First-principles data

In the lab, NbO2 (I41/a) shows a formation enthalpy of -194 kcal/mol (298 K). NbO2 [I41/amd] was studied in PBEsol, where its ΔEf equals -2.65 eV/atom.